Computed values

According to r2SCAN, Au₃Sn intermetallic (I4/mmm) has a volume of 19 Å³ per atom.
According to AFQMC, CTe₂ (R3̄m) has a cohesive energy of 2.920 eV/atom.
At the vdW-DF-cx level, the calcium rhodium arsenide CaRhAs (P2₁3) (under 2 GPa) shows a density of states within about 0.4 eV of the Fermi level of 0.342 states/eV per atom.
According to r²SCAN-L, RuIrCu₂Al₂ intermetallic (Fmm2) has a density of states within about 0.2 eV of the Fermi level of 0.510 states/eV per atom.
According to r2SCAN, the barium iridium platinum selenide Ba₂IrPtSe₆ (Fm3̄m) has a volume of 26 Å³ per atom.
At the MEAM (force field) level, MnFe6Ni (Pmm2) shows a volume of 12 Å³ per atom.
According to PBEsol, Ta3Co5 (Cmmm) has a volume of 13 Å³ per atom.
At the PBEsol+DMFT level, RuW3C2N2 (P3m1) shows a largest lasting moment of a d shell in the paramagnet of 0.200 μB, a largest instantaneous moment of a d shell of 1.609 μB and a mass enhancement of the quasiparticles of 1.101.
At the r²SCAN+rVV10 level, Sc₄RuPd₂Zn intermetallic (R3̄m) shows a formation energy of -0.7 eV per atom.
At the r2SCAN level, ScZr₄TiPb₄ intermetallic (P4/m) shows an elastic constant C33 of 144.8 GPa, an elastic constant C44 of 67.31 GPa, a Poisson's ratio (Hill average) of 0.276, a longitudinal speed of sound in a polycrystal of 4.278 km/s, a transverse speed of sound in a polycrystal of 2.381 km/s and an elastic Debye temperature of 275.5 K.
At the PBEsol level, YAg₂Ga₂ intermetallic (I4/mmm) (in the unit cell of YAg₂Al₂) shows a theoretical band gap of 0.0 eV.
According to revTPSS, Hg₃S₂Se (P6₃mc) has a theoretical band gap of 0.0 eV.